Calculated properties

SevenNet-0 (machine-learned potential) run on H6 Sr1 Te1 in C2/m, #12 finished: ΔEf = 0.2 eV per atom
vdW-DF3-opt2 run on Nb1 Pd3 in P6_3/mmc, #194 finished: ΔEf = -0.4 eV per atom
DFT-LDA run on C3 N5 Nb5 V3 in P3m1, #156 (remark: doubtful: it includes the strain energy of another functional's geometry) finished: ΔEf = -1.0 eV per atom
LAK run on ordered In0.5Ga0.5NbO4 in P2, #3 (remark: doubtful: it includes the strain energy of another functional's geometry) finished: ΔEf = -2.5 eV per atom
DFT (PBEsol) run on Fe3Co2Pt in P-3m1 finished: ΔEf = 0.0 eV per atom
DFT (PBEsol) run on CaCr2B6 in Immm finished: ΔEf = -0.5 eV per atom
HSE06 hybrid DFT run on In2 Ir2 La1 in I4/mmm, #139 (remark: doubtful: it includes the strain energy of another functional's geometry) finished: ΔEf = -0.5 eV per atom
rVV10 run on Pt1 Se6 Sn2 in C2/m, #12 finished: ΔEf = -0.3 eV per atom
HSE06 hybrid DFT run on Hf1 La6 Sc2 in Immm, #71 (remark: doubtful: it includes the strain energy of another functional's geometry) finished: ΔEf = 0.1 eV per atom
DFT (PBEsol) run on Al2 In1 Sb3 in Cc, #9 finished: ΔEf = -0.1 eV per atom
HSE06 hybrid DFT run on B1 Mn2 Rh6 in Fm-3m, #225 (remark: doubtful: it includes the strain energy of another functional's geometry) finished: ΔEf = -0.4 eV per atom
BLYP run on Cr1 Ni2 in I4/mmm, #139 (remark: doubtful: it includes the strain energy of another functional's geometry) finished: ΔEf = 0.1 eV per atom
BLYP run on In1 La2 in Pnma, #62 (remark: doubtful: it includes the strain energy of another functional's geometry) finished: ΔEf = -0.3 eV per atom
MACE-MPA-0 (machine-learned potential) run on Ca2 S4 Sn1 in Pbam, #55 finished: ΔEf = -1.4 eV per atom
HSE06 hybrid DFT run on CaP in P-62m (remark: doubtful: it includes the strain energy of another functional's geometry) finished: ΔEf = -1.2 eV per atom
MS-PBEl run on Co4 Sn6 Y1 in I-42m, #121 (remark: doubtful: it includes the strain energy of another functional's geometry) finished: ΔEf = -0.3 eV per atom